Calculated properties

Crystal	Functional	Remark	Result
Ru(10-10) [P63/mmc]/PaAs(100) [Fm-3m] interface	r²SCAN+rVV10	-	ideal work of separation 4.44 J m-2; shortest interatomic distance across the interface 2.39 Å; interfacial contact potential 1.51 eV
β-In0.25Al0.75GaO3/β-Al1.5In0.25Ga0.25O3 heterostructure (substrate: β-Ga2O3(010))	a dielectric-dependent hybrid with spin–orbit coupling	-	Ec(β-Al1.5In0.25Ga0.25O3) - Ec(β-In0.25Al0.75GaO3) 0.465 eV; calculated bandgap of β-In0.25Al0.75GaO3 5.541 eV; calculated bandgap of β-Al1.5In0.25Ga0.25O3 6.176 eV
GaSb/Al0.0625In0.9375As heterostructure (substrate: InAs(001))	HSE06 with spin–orbit coupling	-	Ec(In0.9375Al0.0625As) - Ec(GaSb) -0.827 eV; Ev(GaSb) - Ev(In0.9375Al0.0625As) 0.611 eV; calculated bandgap of GaSb 0.610 eV; calculated bandgap of Al0.0625In0.9375As 0.394 eV
V2AlC(0001) [P63/mmc]/LiGa(111) [Fd-3m] interface	r²SCAN+rVV10	-	ideal work of separation 2.38 J m-2; shortest interatomic distance across the interface 2.46 Å; interfacial contact potential 1.75 eV
CaTiO3(100) [Pnma]/BiAlO3(11-20) [R3c] interface	r²SCAN+rVV10	-	shortest interatomic distance across the interface 1.86 Å
PbZr0.25Ti0.75O3/NaTaO3 on PbZr0.25Ti0.75O3(001)	a dielectric-dependent hybrid with spin–orbit coupling	-	Ev(PbZr0.25Ti0.75O3) - Ev(NaTaO3) 1.093 eV; calculated bandgap of PbZr0.25Ti0.75O3 2.483 eV; calculated bandgap of NaTaO3 4.078 eV
NiAs(10-10) [P63/mmc]/La2Zr2O7(110) [Fd-3m]	r²SCAN+rVV10 with HSE06 band edges	this method failed a lab check: a barrier's change between two metals on one substrate	φBn 2.44 eV; φBp 3.11 eV
WNi4 on Si(001)	r²SCAN with HSE06 band edges	this method failed its lab check	φBn 0.56 eV; φBp 0.55 eV
MoN(11-20) [P63mc]/MoS2(0001) [P63/mmc] interface	r²SCAN+rVV10	-	shortest interatomic distance across the interface 2.47 Å; interface dipole potential -0.70 eV
CaSi/ZnO(10-10) stack	r²SCAN	-	interface energy per unit area -2.26 J m-2
Na0.5K0.5TaO3/LaSc0.5Ga0.5O3 heterostructure (substrate: SrTiO3(001))	a dielectric-dependent hybrid with spin–orbit coupling	-	Ev(K0.5Na0.5TaO3) - Ev(LaGa0.5Sc0.5O3) -0.220 eV; calculated bandgap of Na0.5K0.5TaO3 4.009 eV; calculated bandgap of LaSc0.5Ga0.5O3 6.711 eV
Nb3Si2(110) [P4/mbm]/Te2O5(001) [P21]	r²SCAN+rVV10 with HSE06 band edges	this method failed a lab check: a barrier's change between two metals on one substrate	φBn 0.97 eV; φBp 2.37 eV